Computed values

formula; space group; functional; net magnetic moment [μB per atom]
Y3SbTe2Cl2; No. 65; r2SCAN; 0.00
K3Nb3Si2O13; No. 159; r2SCAN+rVV10; 0.00
Li4NCl; No. 166; HSE06; 0.00
GdSeI; Pmmn; r2SCAN+rVV10; 0.00
Ca2AuH3; P-3m1; r2SCAN; 0.00
AtIBr; No. 2; r2SCAN+rVV10; 0.00
SrFeO2F; P4/mmm; r2SCAN; 0.00
GeAs2O4F2; No. 2; PBE; 0.00
Cs4MnS4; No. 2; r2SCAN; 0.00
Hf2GeO6; No. 15; r2SCAN; 0.00
YFe4B4; No. 86; r2SCAN; 0.00
ZnSc2S4; No. 227; r2SCAN+D3; 0.00
LiLaCu2O5; P-1; r2SCAN+rVV10; 0.00
Ga2AlS3Cl3; No. 7; PBE; 0.00
Rb4OI2; No. 139; PBE; 0.00
Eu3Ag2; No. 127; r2SCAN; 4.49
Ce2Rh3Ga; No. 166; r2SCAN; 0.24
ScHfFe4; No. 166; r2SCAN; 1.18
Li2MgI4; I-4; r2SCAN+rVV10; 0.00
AgI; No. 8; HSEsol; 0.00
Sc2Pd3Sn3; No. 193; r2SCAN; 0.00
GeVBr2Cl2; No. 24; r2SCAN+U; 0.00
PbSeO4; No. 88; r2SCAN; 0.00
BaCu2ThSe4; Cm; r2SCAN+rVV10; 0.00